trigonal In2GaPAs2 [P3m1, #156], V_P×, 24-atom simulation cell by PBEsol -> calculated highest occupied to lowest unoccupied eigenvalue gap 0.000 eV
trigonal SnPtS3Se [P3m1, #156], As_Se, (0001) biaxial strain ε∥ = -0.8% (ordered-cell indexing), 1 of 4 sublattice sites by HSE06 -> calculated highest occupied to lowest unoccupied eigenvalue gap 0.000 eV
CuAu-I-type GaAs0.5Sb0.5, Ge_As, substituted fraction x = 1/8 by PBE -> calculated highest occupied to lowest unoccupied eigenvalue gap 0.000 eV
monoclinic In3Ga2PAs4 [Cm, #8], Pb_In (next to 1 As and 3 P), substituted fraction x = 1/9 by LDA -> calculated highest occupied to lowest unoccupied eigenvalue gap 0.000 eV
trigonal Ga6P2As3Sb [P3m1, #156] by WC -> calculated highest occupied to lowest unoccupied eigenvalue gap 0.000 eV
laitakarite (Bi4Se3), V_Se× (6-fold site), 28-atom simulation cell by HSE03 -> calculated highest occupied to lowest unoccupied eigenvalue gap 0.137 eV
trigonal ordered MoS0.5Te1.5 [P3m1, #156], Sb_Te (site 3 of 3), doped with 16.7% antimony by MS2 -> calculated highest occupied to lowest unoccupied eigenvalue gap 0.000 eV
GeSi11 [P3m1], neutral Ge vacancy, 48-atom cell by r2SCAN -> calculated highest occupied to lowest unoccupied eigenvalue gap 0.000 eV
orthorhombic silver copper mercury iodide AgCuHgI4 [P222, #16] by HSE06 -> calculated highest occupied to lowest unoccupied eigenvalue gap 1.661 eV
trigonal Bi3Te2Se [P3m1, #156] by revPBE+D3(BJ) -> calculated highest occupied to lowest unoccupied eigenvalue gap 0.135 eV
FeSi-type RuSi, F_i×, 32-atom simulation cell by revTPSS -> calculated highest occupied to lowest unoccupied eigenvalue gap 0.000 eV
InGaPAs [P3m1], Si substituting for P (next to 3 Ga and 1 In), 25% Si by LDA -> calculated highest occupied to lowest unoccupied eigenvalue gap 0.000 eV